Computed values

Q: What does DFT-r2SCAN give for RbScCr4Te8 (space group C2/m)?
A: The energy of formation is -0.7 eV per atom.

Q: What does DFT-HSE06 give for LiLuTe2 (space group P-3m1)?
A: The energy of formation is -1.5 eV per atom.

Task: estimate the DFT-r2SCAN result for LiYbF4 (space group I4_1/a).
Answer: energy of formation -3.9 eV per atom

Q: What does DFT-r2SCAN give for Ni2ZnAl (space group P-3m1)?
A: The energy of formation is -0.5 eV per atom.

Q: What does DFT-PBEsol give for SrLu2O4 (space group Pnma)?
A: The energy of formation is -3.4 eV per atom.

Task: estimate the DFT-r2SCAN result for CsAgCl2 (space group P4/nmm).
Answer: energy of formation -1.5 eV per atom

Q: What does r²SCAN+D4 give for β-HfNI?
A: The energy of formation is -1.6 eV per atom.

Task: estimate the DFT-r2SCAN result for ScNiGa5 (space group P4/mmm).
Answer: energy of formation -0.5 eV per atom

Q: What does DFT-PBE give for Ho3Pd3GaGe2 (space group P-62m)?
A: The energy of formation is -0.9 eV per atom.

Task: estimate the DFT-r2SCAN result for SmCuP2 (space group I4/mmm).
Answer: energy of formation -1.0 eV per atom

Q: What does DFT-HSE06 give for La2Be2O5 (space group C2/c)?
A: The energy of formation is -3.2 eV per atom.

Q: What does DFT-r2SCAN give for CuAuF5 (space group P-1)?
A: The energy of formation is -1.5 eV per atom.

Q: What does DFT-r2SCAN give for ThRhAl2 (space group Cmcm)?
A: The energy of formation is -0.8 eV per atom.

Task: estimate the DFT-r2SCAN result for ReCoNi4 (space group P-6).
Answer: energy of formation 0.1 eV per atom

Q: What does DFT-r2SCAN give for η-MoC (space group P6_3/mmc)?
A: The energy of formation is 0.1 eV per atom.
Measurements on MoC (phase not stated) find a formation enthalpy of -28.5 kJ/mol (298.15 K).

Q: What does DFT-PBE give for CrB-type ScSi (no spin)?
A: The energy of formation is -0.8 eV per atom.

Task: estimate the r²SCAN+U+rVV10 result for Rb2LuMnO4 (space group P-1).
Answer: energy of formation -2.4 eV per atom

Task: estimate the DFT-r2SCAN result for Pr3Lu2Au4 (space group P63/mcm).
Answer: energy of formation -0.7 eV per atom

Task: estimate the DFT-r2SCAN result for Ac2HAsO2 (space group Imm2).
Answer: energy of formation -2.5 eV per atom

Q: What does DFT-r2SCAN give for K2Pt2In (space group P4/mbm)?
A: The energy of formation is -0.3 eV per atom.

Q: What does r²SCAN+rVV10 give for rock salt BaO (space group Fm-3m)?
A: The energy of formation is -2.8 eV per atom.
Experiment gives BaO (Fm-3m) a formation enthalpy of -133 kcal/mol (291 K).

Q: What does DFT-r2SCAN give for NpFeSi2 (space group Cmcm)?
A: The energy of formation is -0.4 eV per atom.

Q: What does r²SCAN+rVV10 give for D03 PrMg3?
A: The energy of formation is -0.1 eV per atom.
Measurements on it find a formation enthalpy of -46.7 kJ/mol.

Task: estimate the r²SCAN+U result for NaFeF4 (space group Cmmm).
Answer: energy of formation -2.8 eV per atom